First-principles data

| formula | symmetry | theory | result |
|---|---|---|---|
| tetragonal In5CuSe8 | #111 | r2SCAN+rVV10 | electron occupation of the 3d subshell per copper atom 9.8; mean energy of the filled copper 3d states measured from the valence band edge -1.21 eV; electron occupation of the 5s subshell per indium atom 1.0; mean energy of the filled indium 5s states measured from the valence band edge -6.47 eV; electron occupation of the 5p subshell per indium atom 1.6; electron occupation of the 4p subshell per selenium atom 4.5 |
| HfTaVO6 | P42nm | r2SCAN+U | magnetic moment 0.00 μB/atom |
| Sr3Er2UAs6 | C2/m | r2SCAN+rVV10 | closest U–As contact distance 2.78 Å; closest Er–As contact distance 2.89 Å; closest Sr–As contact distance 3.10 Å |
| tetragonal LaSbOSe2 | #129 | r2SCAN+rVV10 | orbital-resolved DOS at E_F for La 5d (eV⁻¹ per La atom) 0.00; orbital-resolved DOS at E_F for La 4f (eV⁻¹ per La atom) 0.00; orbital-resolved DOS at E_F for Sb 5s (eV⁻¹ per Sb atom) 0.002; orbital-resolved DOS at E_F for Sb 5p (eV⁻¹ per Sb atom) 0.012; orbital-resolved DOS at E_F for O 2p (eV⁻¹ per O atom) 0.00; orbital-resolved DOS at E_F for Se 4p (eV⁻¹ per Se atom) 0.003 |
| Ti8PdSi2Sb4 | I-42m | r2SCAN | magnitude of the Pd quadrupole coupling constant 1.83 MHz; maximum palladium nuclear quadrupole resonance (NQR) frequency 0.550 MHz; principal EFG component V_zz at the Si site 3.66 ×10²¹ V/m²; Si quadrupolar asymmetry parameter η_Q 0.11; principal EFG component V_zz at the Sb site 6.42 ×10²¹ V/m²; Sb quadrupolar asymmetry parameter η_Q 0.89 |
| monoclinic PaY2Rb2Te6 | #12 | r2SCAN+rVV10 shifted to the HSE06 gap | long-wavelength refractive index 2.31; high-frequency relative permittivity 5.32; optical constant n at 589 nm 2.48; double refraction at long wavelengths 0.179; double refraction for 589 nm light 0.277; energy at which direct absorption first reaches 1 per micrometre 2.25 eV |
| rhombohedral MgRb4As2 | #166 | r2SCAN+rVV10 | closest Mg–As contact distance 2.46 Å; closest Rb–As contact distance 3.44 Å |
| Rb2GeBr2Cl4 | I4/mmm | r2SCAN+rVV10 | mean energy of the filled bromine 4p states measured from the valence band edge -1.24 eV; electron occupation of the 3p subshell per chlorine atom 5.5; mean energy of the filled chlorine 3p states measured from the valence band edge -1.86 eV |
| triclinic MoMgAc2O6 | #2 | r2SCAN+U | mean atomic volume 13.2 Å3/atom |
| monoclinic CuNaPO4 | #14 | r2SCAN+U | avg. Bader charge (Na) 0.89 e; avg. Bader charge (Cu) 1.32 e; avg. Bader charge (P) 3.87 e; avg. Bader charge (O) -1.52 e |
| orthorhombic Co10ScLa | #47 | r2SCAN | shortest Co–Co bond length 2.36 Å; closest Sc–Co contact distance 2.56 Å; closest La–Co contact distance 3.00 Å |
| tetragonal TiLi2K2Se4 | #121 | r2SCAN+rVV10 | formation energy -1.39 eV atom⁻¹ |
| C40 TaSi2 | P6222 | r2SCAN | resistivity–mean free path product along the worst axis 20.3 ×10⁻¹⁶ Ω m² |
| monoclinic InNi2Ge | #11 | r2SCAN | avg. Bader charge (Ni) -0.31 e; avg. Bader charge (In) 0.48 e; avg. Bader charge (Ge) 0.14 e |
| monoclinic CsC4O2N2H3S | #12 | HSE06 | calculated bandgap energy 4.14 eV |
| monoclinic Pt3Pd4Mn2 | #12 | r2SCAN | closest Mn–Pt contact distance 2.72 Å; closest Mn–Pd contact distance 2.73 Å; closest Pd–Pt contact distance 2.75 Å |